We ran PBEsol on r²SCAN+rVV10 geometries on a short-circuited RuAl/PbTiO3/RuAl (001) heterostructure with Ru-terminated RuAl and with PbTiO3 in the tetragonal P4mm phase (17 cation planes thick, ending in TiO2, CsCl-type RuAl strained to fit the film, abrupt single-domain model) (remark: the same calculation in r2SCAN+rVV10 missed its lab check; the electrode is strained by up to 8.0%; carriers spilled into the film in r2SCAN+rVV10, so barriers and fields reflect a pinned band edge, not the interface; includes any change in the interface's bonding) and found that its electron barrier change ΔΦn upon polarization switching (away from the electrode minus toward it) is 0.76 eV. When a Hf atom (bonded to 4 N, and to O of the surface) of intact adsorbed Hf(NEtMe)4 on SiO2 (amorphous, dried, strained and exposed Si, free OH: 1.4/nm²) (coverage 0.69 per nm²) is calculated with HSE06 ΔSCF on r²SCAN+rVV10 geometries (remark: its lab check passed, but had no case like this; one small patch, and a learned potential made the glass; the surface is metastable, as it has a lower form; its calibration, in a metal, may not carry over; at best metastable, as a reacted form is lower; less sure for a transition metal in a compound), the Hf 4f7/2 binding energy (referenced to the vacuum level of the adsorbate-free surface, calibrated to one measured line) is 21.62 eV. We ran transition-state theory on optB88-vdW//r²SCAN+rVV10 on the reaction [C6H6N]* + Hf(MeCp)2Me(OMe) → Me* + [C6H6N]Hf(MeCp)2(OMe) (Hf(MeCp)2Me(OMe) = methoxo(methyl)bis(methylcyclopentadienyl)hafnium) at a full inhibitor layer of aniline (bound by aniline + OH* → C6H6N* + H2O; 4.2 per nm²) on amorphous HfO2 surface bearing 6.7 OH groups per nm² (1.19 nm² cell, gas at 10 Pa) (remark: not checked against measurements; one patch of a glass that a learned potential made; with estimated vibrations) and found that its activation energy from the local Arrhenius slope for gaseous product desorption at 250 °C is 1.15 eV and its base-10 logarithm of the product desorption rate constant in s⁻¹ at 250 °C is 9.3. When the etch step (*Si)GeCl3 + HCl(g) → *SiH + GeCl4(g) (HCl breaking the last Ge-Si back bond; once the site has reacted with 2 Cl2; Ge in place of the reacting Si atom) on Si(100)-(2×1), with one Cl on each dimer atom (1.18 nm² cell) is calculated with r²SCAN+rVV10 (remark: not checked against measurements; includes the strain of a crowded layer), the adsorption energy before reaction (negative if bound) is -0.23 eV, the energy of the separated products relative to the separated reactants is -2.22 eV, the energy of the adsorbed products relative to the separated reactants, before desorption is -2.51 eV and the product desorption energy is 0.28 eV. When a surface Ta atom (bonded to 5 N, and to O of the adsorbate; 0.6 Å below the adsorbate-free surface's top heavy atom; one of 2 alike) beside intact adsorbed acetic acid on uncovered, distorted (100) face of TaN in its cubic phase (coverage 0.65 per nm²) is calculated with PBEsol ΔSCF on r²SCAN+rVV10 geometries (remark: its lab check passed, but had no case like this; the thin slab distorts; the surface is metastable, as it has a lower form; the slab is probably too thin, so it may be 0.4 eV off; at best metastable, as a reacted form is lower), the XPS chemical shift of Ta 4f7/2 from the substrate component is -0.13 eV. We ran ωB97M-V//ωB97X-D3(BJ) on gaseous SnMe3Br (name: bromotrimethyltin) (remark: not checked against measurements) and found that its VIE is 9.65 eV, its IE_ad is 9.10 eV, its EA (adiabatic) is 0.32 eV and its anion VDE is 1.98 eV. When the aqueous conversion of [In(CH3S)(H2O)5]²⁺ (distorted octahedral, singlet, ligand bound by 1 thiol S) to [In(CH3S)(H2O)6]²⁺ (pentagonal bipyramidal, singlet, ligand bound by 1 thiol S) (balanced by liquid water; ligand, in any protonation state: methanethiolate) is calculated with LC-ωPBE-D3(BJ)/SMD//B3LYP-D4 with no outer waters (remark: not checked against measurements), the ΔG° at 25 °C is 24.7 kJ/mol. We ran transition-state theory with Eckart tunneling on ωB97M-V//ωB97X-D3(BJ) on the ligand-exchange reaction Si(CH3)3(N(CH3)2) + AlH3 → SiH(CH3)2(N(CH3)2) + AlH2(CH3) in the gas phase (remark: not checked against measurements) and found that its log10 of the high-pressure-limit rate constant (cm³ molecule⁻¹ s⁻¹) at 100 °C is -25.8, its log10 of the high-pressure-limit rate constant (cm³ molecule⁻¹ s⁻¹) at 200 °C is -23.6, its log10 of the high-pressure-limit rate constant (cm³ molecule⁻¹ s⁻¹) at 300 °C is -22.1 and its log10 of the high-pressure-limit rate constant (cm³ molecule⁻¹ s⁻¹) at 400 °C is -21.1. When the reaction Si-O + HF → Si-F + H-O of one molecule with one Si-O bond in a-SiOCN containing 11 at.% H (Si40O40N18C10H14 cell) (at one 1.64 Å bond picked for a low product, with the attacked Si bonded to 3 O and 1 C, and the leaving O to 2 Si at an angle of 144° to the bond) is calculated with PBE0-D3(BJ) on r²SCAN+rVV10 geometries (remark: the same calculation in r2SCAN+rVV10 missed its lab check on reaction energies; the glass is a bond-switching model), the ΔE_rxn (vs. free molecule + empty glass, negative = favourable) is -1.26 eV. We ran DD-PBE0 on HSE06 geometries on Ge replacing Hf in ordered Hf0.5Zr0.5O2 (Pc) (polar orthorhombic phase, Hf and Zr in alternate (001) planes, charge +1, spin 1/2, about C1 symmetry, nucleus: Zr with 7 O at 2.01 to 2.39 Å, 2.39 Å from the atom with the most spin) (remark: the isotropic part lacks core polarization) and found that its anisotropic component (A∥ − A_iso)/2 of the ⁹¹Zr hyperfine tensor is -0.45 MHz. We ran r²SCAN+rVV10//rev-vdW-DF2 on the reaction Al(CH3)(Cp)* → Al(CH3)* + (Cp)* on Al-terminated γ-TiAl(110) (remark: the same calculation in rev-vdW-DF2 missed its lab check; the slab's lower magnetic state isn't used) and found that its forward barrier Ea,fwd, referenced to the adsorbed reactant is 0.37 eV. We ran PBEsol + SOC + Boltzmann transport on B20 PtAl(110)-Al surface, clean and flat (cut with its top layer 0.65 Å above the next (Al/Pt) layer, primitive surface cell) (remark: the same calculation in r2SCAN missed its lab check on pure metals; leaves out conduction by topological surface states) and found that its complement of the specularity parameter, 1 - p (0 for specular scattering) is 0.381, its Δρ·d per surface, thick-film limit, averaged over current directions is 27.09 μΩ cm nm, its excess resistivity × film thickness per surface, thick-film limit, for current flow along [001] is 19.95 μΩ cm nm, its excess resistivity × film thickness per surface, thick-film limit, for current flow along [1-10] is 34.19 μΩ cm nm, its surface diffuseness 1 − p of the unrelaxed structure (0 = fully specular) is 0.380 and its thickness-normalised excess resistivity Δρ·d for one surface of a thick film, 100% diffuse scattering is 71.03 μΩ cm nm. When the reaction Si-CH3 + H2S → Si-SH + CH4 of one molecule with one Si-CH3 bond in amorphous SiCN:H dielectric whose H atomic fraction is 39% (represented by Si36N22C28H54) (at one 1.87 Å bond picked for a low product, with the attacked Si bonded to 2 N and 2 C, and the leaving C to 3 H and 1 Si at angles of 109°, 110° and 114° to the bond, with the molecule beside it, before it reacts) is calculated with r²SCAN+rVV10 (remark: the glass is a bond-switching model), the Bader charge on Si at the site of attack is 2.90 e, the atoms-in-molecules (AIM) net charge of the leaving carbon is -0.73 e, the Bader charge on the S atom of the molecule is 0.08 e and the Bader charge on the transferred H atom is -0.02 e. When a free-standing ZrO2 slab (parent phase: polar orthorhombic Pca21, orientation: (001), cation layers: 8) (polar axis c, with 1 × (OH⁻ added on the positive face and H⁺ added on the negative face) per 27 Å² cell) is calculated with r²SCAN+rVV10 (remark: not checked against measurements), the layer-averaged bond length for cation layer 7 (layer 1 at the positive polar face) is 2.148 Å and the layer-averaged bond length for cation layer 8 (layer 1 at the positive polar face) is 2.110 Å. We ran RPBE//rev-vdW-DF2 on surface-bound SiBr3 on silicon-terminated TaSi2(10-12) (remark: the same calculation in rev-vdW-DF2 missed its lab check) and found that its E_f [HBr(g)/SiH4(g)/H2(g) reference] is -2.17 eV. When SrTiO3 in the perovskite structure with 1 La and 1 Al substituting for Sr and Ti, respectively, per 4 f.u. (lowest arrangement found, (001) film at -3% biaxial strain, space group P2, pseudocubic axes a ≤ b) is calculated with DFT-LDA (remark: not checked against measurements; for one orientation of the dopants; omits the quantum motion that keeps real SrTiO3 non-polar; includes local shifts around the defects), the mean polar off-centring of titanium along the a axis is 0.000 Å, the site-averaged Ti polar displacement δb is 0.000 Å, the c component of the average Ti polar displacement is 0.008 Å and the ionic polarisation (point-charge model, formal valences) is 0.2 μC/cm².